Al1 Sc1 (Pm-3m), V impurity, chemical-potential range limited by precipitation of the pure elements or by vacancies forming spontaneously, without other compounds as competing phases | optB86b-vdW on r2SCAN geometries (remark: the same calculation in r2SCAN missed its lab check; this route is in doubt) | activation energy for Sc-vacancy-mediated diffusion at equilibrium under Sc-rich conditions, referenced to the most stable site: 4.12 eV | equilibrium activation energy Q for diffusion via Al vacancies in the Sc-rich limit, measured from its lowest-energy site: 3.19 eV | equilibrium activation energy Q for diffusion via Sc vacancies in the Al-rich limit, measured from its lowest-energy site: 1.52 eV | activation energy for Al-vacancy-mediated diffusion at equilibrium under Al-rich conditions, referenced to the most stable site: 4.40 eV